Computed values

Ca2LaMoO5N (001) [P21]
functional: DFT (r2SCAN)
specific surface energy: 0.84 J m⁻²

Dy4Cu6S9 (10-12) [P-3m1]
functional: DFT (r2SCAN)
specific surface energy: 0.46 J m⁻²

Ba5Ge2N6 [C2/m], (20-1) surface
functional: r2SCAN+rVV10
remark: perhaps lowered by a distortion
specific surface energy: 0.64 J m⁻²

Co5Pt6Si (0001) [P-3m1]
functional: DFT (r2SCAN)
specific surface energy: 1.31 J m⁻²

PtSiS (010) [Pca21]
functional: r2SCAN+rVV10
specific surface energy: 0.96 J m⁻²

SrGeN2 (301) [I-42d]
functional: DFT (r2SCAN)
remark: may be polar
specific surface energy: 1.46 J m⁻²

Be2BPN4 (010) [Pc]
functional: DFT (r2SCAN)
specific surface energy: 3.57 J m⁻²

K2PbSnBr2Cl4 (001) [P1]
functional: r2SCAN+rVV10
specific surface energy: 0.22 J m⁻²

Mg2ZnO3 (10-12) [P-3m1]
functional: DFT (r2SCAN)
specific surface energy: 1.00 J m⁻²

TeS (10-10) [P3121]
functional: r2SCAN+rVV10
specific surface energy: 0.20 J m⁻²

Rb2AgVSe4 (010) [Fddd]
functional: r2SCAN+rVV10
remark: perhaps lowered by a distortion
specific surface energy: 0.16 J m⁻²

ordered MgSe0.2S0.8 (01-12) [R-3m]
functional: r2SCAN+rVV10
specific surface energy: 0.89 J m⁻²

Nb12Si11B (231) [Amm2]
functional: DFT (r2SCAN)
specific surface energy: 1.51 J m⁻²

Sr10O4(AsO3)3(AsO4) [P1], (100)-oriented surface
functional: DFT (r2SCAN)
specific surface energy: 0.56 J m⁻²

Li6MgTe4 (21-30) [P63mc]
functional: DFT (r2SCAN)
specific surface energy: 0.25 J m⁻²

Ti2SiC MAX phase (10-11)
functional: r2SCAN+rVV10
specific surface energy: 2.52 J m⁻²

Mn2Cu2Sn3 (101) [Pnma]
functional: DFT (r2SCAN)
specific surface energy: 0.83 J m⁻²

FeRuPtGe [Pmn21], (010) surface
functional: DFT (r2SCAN)
specific surface energy: 1.17 J m⁻²

pyrochlore Y2Hf2O7 (110) [Fd-3m]
functional: DFT (r2SCAN)
specific surface energy: 1.25 J m⁻²

Ba2AlTaO6 [Fm-3m], (110) surface
functional: DFT (r2SCAN)
specific surface energy: 1.24 J m⁻²

Ba2SrFe2TiO8 [P4/mmm], (110) surface
functional: r2SCAN+U
specific surface energy: 1.18 J m⁻²

Th2GeSe (001) [I41/amd]
functional: r2SCAN+rVV10
specific surface energy: 1.03 J m⁻²

Ni(NO3)2 (001) [P-1]
functional: DFT (PBEsol)
specific surface energy: 0.15 J m⁻²

In2HfBr6 (111) [Fm-3m]
functional: DFT (r2SCAN)
specific surface energy: 0.02 J m⁻²

Ba4PtO6 [R-3c], (11-20) surface
functional: DFT (r2SCAN)
specific surface energy: 0.70 J m⁻²

LaY(BO3)2 [Pmc21], (010) surface
functional: DFT (r2SCAN)
specific surface energy: 1.20 J m⁻²

Cs15NaPd8I16Cl32 (011) [Cm]
functional: DFT (r2SCAN)
specific surface energy: 0.12 J m⁻²

MnIn2I4 [I-42m], (101) surface
functional: r2SCAN+U+rVV10
specific surface energy: 0.14 J m⁻²

TiTa3Si2 [Cmmm], (201) surface
functional: DFT (r2SCAN)
specific surface energy: 2.71 J m⁻²

orthorhombic LaRhO3 (210)
functional: DFT (PBEsol)
specific surface energy: 1.52 J m⁻²

Nb3I6F [Cmce], (021) surface
functional: r2SCAN+rVV10
specific surface energy: 0.21 J m⁻²

Cu6GeMoS8 (111) [F-43m]
functional: DFT (r2SCAN)
remark: may be polar
specific surface energy: 0.54 J m⁻²